NbRh₂ intermetallic in Cmmm, no. 65, (010) surface plane, Rh termination above Nb
functional: r2SCAN
mean in-plane tensile surface stress: 3.7 N/m

hexagonal gadolinium indate(101̄0) slab, O termination above GdInO, O and GdInO₃
functional: r2SCAN
mean in-plane tensile surface stress: 0.7 N/m

niobium iridium silicide (NbIrSi) in Pnma, no. 62, (001) surface plane, Nb termination above Si
functional: r2SCAN
mean in-plane tensile surface stress: 2.9 N/m

TaW intermetallic in P4/nmm, no. 129, (001) surface plane, Ta termination above W
functional: r2SCAN
mean in-plane tensile surface stress: 2.7 N/m

MnAu₄ intermetallic in I4/m, no. 87, (121) surface plane, MnAu₄ termination above MnAu₄
functional: r2SCAN
mean in-plane tensile surface stress: 2.6 N/m

strontium rhodium silicide (SrRhSi₂) in P2₁/m, no. 11, (100) surface plane, Sr termination above Si
functional: r2SCAN
mean in-plane tensile surface stress: 1.1 N/m

C₇H₉BrCuN(111) slab in C2/c, no. 15, H (out of CH₂) termination above a half layer of H, HBr (out of H₂Br), a half layer of C₂H₂, H (out of H₂Br), a half layer of H, CH, 2 H, CH (out of CH₂), C, 2 C, CuC, 3 H, C, N and CuCH₂Br
functional: r²SCAN+rVV10
mean in-plane tensile surface stress: 0.1 N/m

Ruddlesden-Popper SrLa₂Al₂O₇(001) slab in I4/mmm, no. 139, O termination above La
functional: r2SCAN
mean in-plane tensile surface stress: 2.5 N/m

Th₂Ag intermetallic in I4/mcm, no. 140, (101) surface plane, Th termination above Ag
functional: r2SCAN
mean in-plane tensile surface stress: 1.4 N/m

ZrCr₂ intermetallic in I4₁/amd, no. 141, (001) surface plane, a half layer of Cr termination above Zr
functional: r2SCAN
mean in-plane tensile surface stress: -0.3 N/m

Y₃MgZn₄ intermetallic in R3̄m, no. 166, (101̄1) surface plane, a half layer of Mg termination above Zn
functional: r2SCAN
mean in-plane tensile surface stress: 0.8 N/m

TaNb₄Se₂S₂(100) slab in C2/m, no. 12, S termination above Nb
functional: r2SCAN
mean in-plane tensile surface stress: -0.7 N/m

6H-BaFeO₃(0001) slab in P6₃/mmc, no. 194, a half layer of Fe termination above 3 O
functional: r2SCAN
mean in-plane tensile surface stress: -1.1 N/m

lithium aluminium chloride(001) slab in P2₁/c, no. 14, 2 Cl termination above Li
functional: r2SCAN
mean in-plane tensile surface stress: 0.0 N/m

CePdIn₄ intermetallic in Cmcm, no. 63, (001) surface plane, a half layer of In termination above In and CePdIn
functional: r2SCAN
mean in-plane tensile surface stress: 0.9 N/m

ruarsite (RuAsS), (001) surface plane, As termination above S
functional: r2SCAN
mean in-plane tensile surface stress: -0.9 N/m